Computed values

RPBE on r2SCAN geometries gives the recoil ejection of Al from the surface of AlN(0001), with three F for every four top Al atoms (kick along the outward normal to the Al atom, which has 3 Al-N and 2 Al-F bonds to the surface and lies 1.69 Å below the highest atom, 1.00 nm² cell at 0 K) (remark: not checked against measurements) an energy to remove a neutral Al atom to infinity without relaxation of 12.34 eV.
r2SCAN-D4//ωB97X-D3(BJ) gives the TaH₂Br₃···AlH₂Br product complex formed by gas-phase ligand exchange between TaHBr₄ and AlH₃ (total electron spin 0) (remark: not checked against measurements) a H_rel (298 K, separated reactants as zero) of -160.3 kJ/mol.
DLPNO-CCSD(T)/CBS//B3LYP-D4 plus ωB97M-V/SMD solvation predicts that the aqueous oxidation of the Si-H bond of SiH(CH3)2-H (a cluster model of hydrogen-rich SiC or SiCO) by HO2⁻ (single-step oxidation in 1 M etchant, 3 extra water molecules treated explicitly) (remark: this method missed its lab check) has a Gibbs free energy barrier at 25 °C (largest rise from the reactants or any preceding minimum) of 76.4 kJ/mol and a log10 of the Eyring rate constant per bond (s⁻¹) at 25 °C and 1 M etchant of -0.6.
r2SCAN+rVV10 predicts that the band of the bend of GeH bonded to two Si (the lower in wavenumber of 2 such; one mode per cell) at the reacting site after the step Cl* + H* → HCl(g) (with both atoms from the first of two neighbouring top atoms that aren't dimerised (SiH-Cl and GeH-H); each site atom also has an outer H) on otherwise H-covered Si(001)-2×1 (2.4 nm² cell) (remark: not checked against measurements; the product may have lower forms) has a surface-normal component of the infrared intensity per cell of 0.1 km/mol.
r2SCAN+rVV10 predicts that the band of the symmetric La-O stretch of OH bonded to La (one mode per cell) at the reacting site before the step La-O-H* + Hf(NMe2)4 → La-O-Hf(NMe2)3* + HNMe2 (earlier: LaCp3 binds at O-H and loses Cp as CpH, then H2O replaces the grafted group's Cp with OH, releasing CpH (twice)) on hydroxylated (101) face of α-cristobalite SiO₂ with 4.9 OH nm⁻² present as single silanols (supercell cross-section 1.6 nm²) (remark: such values missed their lab check in r2SCAN+rVV10; other bonds also changed, which the equation doesn't show; less sure, as it couples to atoms that were held) has a band position (harmonic approximation) of 505 1/cm and a harmonic vibrational frequency upon H-to-D isotopic substitution of 496 1/cm.
DFT (r2SCAN) predicts that a Ga atom (with a share of the trapped electrons; neighbours O at 1.88, 1.92 and 2.06 Å; nearest metal Zn at 2.41 Å; 2.23 Å from the defect) at an O vacancy (charge 0; the missing O was bonded to 2 Ga and 2 Zn; nearest metals Zn at 2.1 Å, Ga at 2.2 Å, Ga at 2.2 Å, Zn at 2.3 Å and Ga at 3.5 Å) in a-GaZnO (Ga:Zn = 2:1) (remark: a learned potential made the glass) has a change in atomic-sphere s occupancy Δns (same atom, with the defect minus without) of 0.15.
r2SCAN+rVV10 on rev-vdW-DF2 geometries gives an ordered monolayer of the phosphonic acid C10H6F17O3P (R-PO(OH)2 → RPO3H* + ½ H2, R = 1H,1H,2H,2H-perfluorodecyl) on (111) face of bare palladium (3.05 molecules/nm², 1 per cell) (remark: not checked against measurements; r2SCAN+rVV10's magnetism here may be an artefact) a monolayer formation energy per molecule from the uncoated substrate and the vapor (negative values favorable) of -2.10 eV and a work function of the surface without the monolayer of 5.34 eV.
RPBE on r2SCAN geometries predicts that vacancy-mediated In diffusion in NbSi₂ (niobium disilicide) (space group P6₂22) (on the Si sublattice, in a pair with one Si vacancy) (remark: not checked against measurements) has an Eb(solute–vacancy), with Eb > 0 for attraction of 0.28 eV.
ωB97M-V/SMD//B3LYP-D4 predicts that acid attack by aqueous H₃O⁺ on the silicon nitride model cluster Si(NH₂)₃-NH₂ with hydrolysis of its Si–N bond (associative pathway, 6 additional explicit waters, etchant concentration 1 mol/L) (remark: this method missed its lab check; in ωB97M-V/SMD it lies below a neighboring minimum, so is no barrier from that side) has a free energy of the hydrogen-transfer transition state TS2 with respect to the isolated reactants at 25 °C of -19.6 kJ/mol and a Gibbs free energy change at 25 °C from the separated reactants to the third transition state (2 H transfers) of -16.8 kJ/mol.
HSE06 ΔSCF on r2SCAN geometries predicts that a Ga atom (with a share of the trapped electrons; neighbours O at 1.83, 1.84 and 1.93 Å; nearest metal Ga at 2.35 Å; 1.66 Å from the defect) at an O vacancy holding one H (charge -1; as H on metal; the missing O was bonded to 3 Ga; nearest metals Ga at 1.7 Å, Ga at 2.0 Å, Ga at 2.2 Å, Ga at 3.0 Å and Zn at 3.3 Å) in amorphous InGaZnO4 (cooled at 3 K/ps) (remark: not checked against measurements; a learned potential made the glass; metals trap two of the electrons, and in HSE06 such forms are almost never as stable as charge +1; without the cell's charged background, about 0.2 eV higher per unit of positive charge) has a Ga 2p binding energy relative to the average for gallium in the defect-free film of -0.47 eV.
DFT (r2SCAN) gives Y replacing Hf near the interface of an amorphous HfO₂ layer on amorphous InGaZn₄O₇ (d = 0.7 Å from interface 1 into a-HfO₂, local coordination 5 × O) (remark: one site in one model; a metastable level in HSE06; the same calculation in HSE06 missed its lab check) a 0/-1 CTL referenced to the VBM of amorphous InGaZn₄O₇ of 0.79 eV.
RPBE//rev-vdW-DF2 predicts that SiF₃I on Si-terminated HfSi(210) (b < c < a setting) (remark: the same calculation in rev-vdW-DF2 missed its lab check) has a ΔE_ads (negative for stable adsorption) of -0.07 eV and a formation energy (gas-phase reference states: HF, SiH₄, HI, H₂) of -4.05 eV.
LAK on r2SCAN geometries predicts that an O atom (neighbours Zn at 1.95 Å (which has 5 O), In at 2.04 Å (5 O), In at 2.10 Å (4 O); 2.86 Å from the defect) at an O vacancy holding one H (charge 0; as H on metal; the missing O was bonded to 2 In and 1 Zn; nearest metals Zn at 1.8 Å, In at 2.2 Å, In at 2.3 Å, Zn at 2.9 Å and Ga at 3.5 Å) in amorphous 2:1:2 indium-gallium-zinc oxide (remark: not checked against measurements; a learned potential made the glass; it may ionize in a larger cell; this form is never the stable one in HSE06) has a one-third of the trace of the ¹⁷O hyperfine tensor of -68.7 MHz, an oxygen-17 principal hyperfine parameter A of smallest magnitude of -54.6 MHz, an intermediate-magnitude ¹⁷O A-tensor principal component of -55.2 MHz and a principal ¹⁷O hyperfine coupling constant of largest magnitude of -96.2 MHz.
r2SCAN-D4/SMD//B3LYP-D4 predicts that the aqueous cleavage of the Si-O bond of Si(OH)3-OSO2OH (a cluster model of SiO2 in sulfuric acid) by H3PO4 with H3O⁺ (3 further explicit waters, etchant at 1 mol/L, its parts already together, associative path) (remark: this method missed its lab check) has a G(reactant complex) − G(separated reactants) at 25 °C of -18.5 kJ/mol, a first transition-state free energy with respect to infinitely separated reactants (silicon–oxygen bond formation and hydrogen transfer, 25 °C) of 25.9 kJ/mol, a G(first intermediate, adduct) − G(separated reactants) at 25 °C of 15.3 kJ/mol, a free energy of the hydrogen-transfer transition state TS2 with respect to the isolated reactants at 25 °C of 10.1 kJ/mol, a Gibbs free energy change from the separated reactants to the second intermediate, an adduct, at 25 °C of 6.4 kJ/mol and a relative Gibbs energy of TS3 (Si-O scission, 25 °C, separated reactants = 0) of 9.6 kJ/mol.
PBEsol on r2SCAN geometries gives vacancy-mediated Au diffusion in W₂C (tungsten hemicarbide) (space group P3̄1m) (on the W sublattice, in a pair with one W vacancy) (remark: not checked against measurements; activation energies built on it missed their lab check) a migration energy along [001] of 3.23 eV, an upper-bound activation energy for migration in three dimensions of 3.36 eV and a highest transition-state energy among the impurity hops, referenced to the ground-state impurity–vacancy complex of 2.54 eV.
hybrid DFT (HSE06) gives an Os substitutional on Al (Os(Al)) in alpha-aluminum(III) oxide (charge 0, spin 1/2, about C3 symmetry, nucleus: Al with 6 O at 1.84 to 2.03 Å, 2.69 Å from the atom with the most spin) (remark: the isotropic part lacks core polarization) a principal ²⁷Al hyperfine coupling of smallest magnitude of -0.42 MHz, a principal ²⁷Al hyperfine coupling of second-largest magnitude of -2.71 MHz and a largest-magnitude principal value of the ²⁷Al hyperfine tensor of -2.71 MHz.